Computed values

Within DFT-LDA, ScYO$_3$ (No. 8) is found to have a m$_e$* of 2.24 m_e.
Cd$_4$P$_6$ICl (No. 5) was studied in PET-OMAD-S (machine-learned potential), where its volume per atom equals 23 Å³/atom.